Calculated properties

Task: estimate the HSE06 on r2SCAN geometries result for an O atom (bonded to 1 In and 2 Ga; 2.92 Å from the defect) at an O vacancy (charge +2; the missing O was bonded to 1 In, 2 Ga and 1 Zn; nearest metals In at 2.3 Å, Ga at 2.3 Å, Ga at 2.4 Å, Zn at 2.9 Å and Ga at 3.0 Å) in amorphous In-Ga-Zn-O (In:Ga:Zn = 3:2:1) (remark: such values missed their lab check; a learned potential made the glass; the sign means little, as η is near 1).
Answer: ¹⁷O NMR quadrupolar coupling parameter C_Q 3.90 MHz